Calculated properties

- ordered In₀.₂₅Al₀.₇₅As (P-43m, No. 215), interstitial silicon, alloy with an ordered atomic arrangement: HSE06 hybrid DFT (remark: a lower state may be missing; the guest may have taken a host atom's site; a further charge may be stable; this method missed its lab check) upper limit of the stable charge-state range 4 e